Simulation summary

NbNiSi2 (Pmm2) | SCAN | average DOS within approximately ±0.4 eV of the Fermi level 0.407 states/eV per atom
Ti3VO8 (Cmmm), ε_biax = +2.4% in the (001) plane | PBE (remark: doubtful) | average DOS within approximately ±0.4 eV of the Fermi level 0.287 states/eV per atom | DOS spin polarization near EF 87.56 %
Cr3O (P-31c) | PBE | average DOS within approximately ±0.4 eV of the Fermi level 1.128 states/eV per atom
NbSiC2 (Pm) | r2SCAN | average DOS within approximately ±0.4 eV of the Fermi level 0.367 states/eV per atom